DFT results

compound, space group, case, theory, result
orthorhombic Cu3SbSe4, #38, -, DFT-HSE06, electronic DOS in a window of about ±0.4 eV centered on the Fermi energy 0.347 states/eV per atom
orthorhombic MoW5Nb, #42, "(001) biaxial strain, ε = +2.25%", DFT-HSE06, computed energy gap 0.0 eV